First-principles data

r2SCAN+rVV10 predicts that Co3Fe (space group I4/mmm) has a DOS near EF (about ±0.2 eV) of 0.653 states/eV per atom, an average band velocity magnitude at EF of 4.563 10⁵ m/s, a spin polarization near EF of -60.61 % and a largest on-site spin moment of 2.857 μ_B.
DFT-r2SCAN gives CuSb3Sn2 (space group Cc) (at 1 GPa) a DOS near EF (about ±0.4 eV) of 0.116 states/eV per atom.
PET-OMAD-S (machine-learned potential) gives AsBaPRu2 (space group I4mm) a lowest optical-branch frequency at the BZ center (negative for an imaginary mode) of 82.92 cm-1.
PET-MAD-S 1.6 (machine-learned potential) gives In2AlN2As (space group Cm) a lowest optical-branch frequency at the BZ center (negative for an imaginary mode) of 82.34 cm-1.
r2SCAN+rVV10 gives CaO3Pt (space group P63mc) a formation energy from the elements of -1.6 eV per atom.
DFT-r2SCAN predicts that Mg7CuO8 (space group R-3m) has a volume per atom of 9 Å³/atom.
r2SCAN+D3(BJ) predicts that C10H6O6 (space group C2/c) (at 4.5 GPa) has a calculated E_gap of 2.2 eV.
r2SCAN+rVV10 gives 4H-tin disulfide (space group P63mc) (at 6 GPa) an absorption edge at α = 10 μm⁻¹ of 2.511 eV, a reflectance at 589 nm of 29.33 %, a 589 nm refractive index of 3.361, an extinction coefficient at 589 nm of 0.056, a 193 nm refractive index of 2.647 and an extinction coefficient at 193 nm of 2.684. When SnS2 (P-3m1) at ambient pressure is measured, the refractive index is 2.16 (at 589 nm, least principal value).
DFT-HSE06 gives CsCuSe3U (space group Cmcm) (biaxial ε∥ = +1%, (100) plane) a largest on-site spin moment of 1.947 μ_B.
DFT-r2SCAN gives Co5NiPd4 (space group P3m1) (-2% strain applied along the [1-100] axis) a net spin moment of 1.2 μB/atom.
MACE-MPA-0 (machine-learned potential) predicts that Ru4Pd4Ni (space group I4/mmm) has a C44 of 125.3 GPa, a Voigt-Reuss-Hill Poisson ratio ν_VRH of 0.289, a polycrystalline P-wave velocity of 5.285 km/s, a transverse elastic wave velocity in the polycrystal of 2.880 km/s and a Debye temperature from elastic constants of 394.0 K.
MACE-MPA-0 (machine-learned potential) gives beta′-RuTa (biaxial ε∥ = +0.5%, (100) plane) a ΔE vs. the undeformed cell of 0.813 meV/atom and an average in-plane stress (σxx + σyy)/2 (tensile > 0) of 1.655 GPa.
mBJ gives ordered Sn0.5Ge0.5Si2N4 (space group Pm) (+0.5% strain applied along the [100] axis) a calculated E_gap of 4.0 eV.
DFT-PBEsol gives CdMgY6Zn4 (space group P4/mmm) a lowest optical-branch frequency at the BZ center (negative for an imaginary mode) of 40.63 cm-1.
DFT-PBEsol predicts that CuGaNiPt (space group P4/nmm) (in the unit cell of PtAuNiGa) has a mean nearest-neighbor separation of 2.664 angstrom and an avg. NN distance at the Cu site (12 neighbors) of 2.696 angstrom.
vdW-DF2 predicts that Sc5PdAl4 (space group P4/mmm) has a volume per atom of 20 Å³/atom.